Within binary-encounter-Bethe (BEB) theory on G0W0 levels//ωB97X-D3(BJ), gaseous Zn(OAc) (name: (acetato)zinc) (remark: not checked against measurements) is found to have an electron-impact TICS at 10 eV of 0.211 Å², an electron-impact TICS at 12 eV of 0.565 Å², an electron-impact TICS at 15 eV of 1.47 Å², an electron-impact TICS at 20 eV of 3.43 Å², an electron-impact TICS at 30 eV of 6.53 Å² and an electron-impact TICS at 50 eV of 9.50 Å².

Within binary-encounter-Bethe (BEB) theory on G0W0 levels//ωB97X-D3(BJ), gaseous MoO2I (name: iododioxomolybdenum) (remark: not checked against measurements) is found to have an electron-impact TICS at 10 eV of 0.0315 Å², an electron-impact TICS at 12 eV of 0.603 Å², an electron-impact TICS at 15 eV of 2.34 Å², an electron-impact TICS at 20 eV of 5.33 Å², an electron-impact TICS at 30 eV of 9.09 Å² and an electron-impact TICS at 50 eV of 11.9 Å².

Within binary-encounter-Bethe (BEB) theory on Hartree-Fock orbitals with an ωB97M-V threshold, gaseous MoCl5(OMe2) (name: pentachloro(dimethyl ether)molybdenum) (remark: not checked against measurements; its ionization threshold is unsure) is found to have an electron-impact TICS at 10 eV of 0.0680 Å², an electron-impact TICS at 12 eV of 0.290 Å² and an electron-impact TICS at 15 eV of 2.53 Å².

Within binary-encounter-Bethe (BEB) theory on G0W0 levels//ωB97X-D3(BJ), gaseous ZnMe2(NH3) (name: amminedimethylzinc) (remark: not checked against measurements) is found to have an electron-impact TICS at 10 eV of 0.248 Å², an electron-impact TICS at 12 eV of 0.795 Å², an electron-impact TICS at 15 eV of 2.24 Å², an electron-impact TICS at 20 eV of 4.99 Å², an electron-impact TICS at 30 eV of 9.09 Å² and an electron-impact TICS at 50 eV of 12.5 Å².

gaseous CuMe2 (name: dimethylcopper) was studied in binary-encounter-Bethe (BEB) theory on G0W0 levels//ωB97X-D3(BJ) (remark: not checked against measurements), where its electron-impact TICS at 10 eV equals 0.130 Å², its electron-impact TICS at 12 eV equals 0.528 Å², its electron-impact TICS at 15 eV equals 1.50 Å², its electron-impact TICS at 20 eV equals 3.47 Å², its electron-impact TICS at 30 eV equals 6.37 Å² and its electron-impact TICS at 50 eV equals 9.00 Å².

Within binary-encounter-Bethe (BEB) theory on G0W0 levels//ωB97X-D3(BJ), gaseous MoFCl3 (name: trichlorofluoromolybdenum) (remark: not checked against measurements) is found to have an electron-impact TICS at 10 eV of 0.0612 Å², an electron-impact TICS at 12 eV of 0.292 Å², an electron-impact TICS at 15 eV of 1.89 Å², an electron-impact TICS at 20 eV of 5.63 Å², an electron-impact TICS at 30 eV of 10.7 Å² and an electron-impact TICS at 50 eV of 14.7 Å².

gaseous Me-amd (name: the neutral radical of the N,N'-dimethylacetamidinato ligand) was studied in binary-encounter-Bethe (BEB) theory on Hartree-Fock orbitals with an ωB97M-V threshold (remark: not checked against measurements), where its electron-impact TICS at 10 eV equals 0.134 Å², its electron-impact TICS at 12 eV equals 0.526 Å² and its electron-impact TICS at 15 eV equals 1.49 Å².

gaseous IrI(CO) (name: carbonyliodoiridium) was studied in binary-encounter-Bethe (BEB) theory on G0W0 levels//ωB97X-D3(BJ) (remark: not checked against measurements; a ground state's spin is unsure), where its electron-impact TICS at 10 eV equals 0.418 Å², its electron-impact TICS at 12 eV equals 1.74 Å², its electron-impact TICS at 15 eV equals 4.16 Å², its electron-impact TICS at 20 eV equals 7.42 Å², its electron-impact TICS at 30 eV equals 11.7 Å² and its electron-impact TICS at 50 eV equals 14.6 Å².

gaseous GaCl (name: gallium monochloride) was studied in binary-encounter-Bethe (BEB) theory on G0W0 levels//ωB97X-D3(BJ) (remark: not checked against measurements), where its electron-impact TICS at 10 eV equals 0.0196 Å², its electron-impact TICS at 12 eV equals 0.470 Å², its electron-impact TICS at 15 eV equals 1.65 Å², its electron-impact TICS at 20 eV equals 3.41 Å², its electron-impact TICS at 30 eV equals 5.40 Å² and its electron-impact TICS at 50 eV equals 6.79 Å².

gaseous Se(NH2)(NEt2) (name: amido(diethylamido)selenium) was studied in binary-encounter-Bethe (BEB) theory on Hartree-Fock orbitals with an ωB97M-V threshold (remark: not checked against measurements), where its electron-impact TICS at 10 eV equals 0.420 Å², its electron-impact TICS at 12 eV equals 1.20 Å², its electron-impact TICS at 15 eV equals 2.97 Å², its electron-impact TICS at 20 eV equals 6.99 Å², its electron-impact TICS at 30 eV equals 13.1 Å² and its electron-impact TICS at 50 eV equals 18.1 Å².

gaseous TiCpBr2 (name: dibromo(cyclopentadienyl)titanium) was studied in binary-encounter-Bethe (BEB) theory on G0W0 levels//ωB97X-D3(BJ) (remark: not checked against measurements), where its electron-impact TICS at 10 eV equals 0.185 Å², its electron-impact TICS at 12 eV equals 1.78 Å², its electron-impact TICS at 15 eV equals 5.22 Å², its electron-impact TICS at 20 eV equals 10.7 Å², its electron-impact TICS at 30 eV equals 17.9 Å² and its electron-impact TICS at 50 eV equals 23.1 Å².

gaseous YCp2H (name: bis(cyclopentadienyl)hydridoyttrium) was studied in binary-encounter-Bethe (BEB) theory on G0W0 levels//ωB97X-D3(BJ) (remark: not checked against measurements), where its electron-impact TICS at 10 eV equals 1.23 Å², its electron-impact TICS at 12 eV equals 3.25 Å², its electron-impact TICS at 15 eV equals 6.79 Å², its electron-impact TICS at 20 eV equals 13.0 Å², its electron-impact TICS at 30 eV equals 21.7 Å² and its electron-impact TICS at 50 eV equals 28.3 Å².

Within binary-encounter-Bethe (BEB) theory on G0W0 levels//ωB97X-D3(BJ), gaseous HfCl3(NEt2) (name: trichloro(diethylamido)hafnium) (remark: not checked against measurements) is found to have an electron-impact TICS at 10 eV of 0.0924 Å², an electron-impact TICS at 12 eV of 0.493 Å², an electron-impact TICS at 15 eV of 3.69 Å², an electron-impact TICS at 20 eV of 10.4 Å², an electron-impact TICS at 30 eV of 19.5 Å² and an electron-impact TICS at 50 eV of 26.7 Å².

gaseous MoEtCl (name: chloro(ethyl)molybdenum) was studied in binary-encounter-Bethe (BEB) theory on G0W0 levels//ωB97X-D3(BJ) (remark: not checked against measurements), where its electron-impact TICS at 10 eV equals 0.594 Å², its electron-impact TICS at 12 eV equals 1.75 Å², its electron-impact TICS at 15 eV equals 4.08 Å², its electron-impact TICS at 20 eV equals 7.76 Å², its electron-impact TICS at 30 eV equals 12.5 Å² and its electron-impact TICS at 50 eV equals 15.8 Å².

gaseous As(OMe)2 (name: dimethoxoarsenic) was studied in binary-encounter-Bethe (BEB) theory on G0W0 levels//ωB97X-D3(BJ) (remark: not checked against measurements), where its electron-impact TICS at 10 eV equals 0.250 Å², its electron-impact TICS at 12 eV equals 0.711 Å², its electron-impact TICS at 15 eV equals 1.98 Å², its electron-impact TICS at 20 eV equals 4.73 Å², its electron-impact TICS at 30 eV equals 8.90 Å² and its electron-impact TICS at 50 eV equals 12.5 Å².

gaseous PHEt (name: ethylhydridophosphorus) was studied in binary-encounter-Bethe (BEB) theory on G0W0 levels//ωB97X-D3(BJ) (remark: not checked against measurements), where its electron-impact TICS at 10 eV equals 0.141 Å², its electron-impact TICS at 12 eV equals 0.663 Å², its electron-impact TICS at 15 eV equals 1.92 Å², its electron-impact TICS at 20 eV equals 4.36 Å², its electron-impact TICS at 30 eV equals 7.73 Å² and its electron-impact TICS at 50 eV equals 10.1 Å².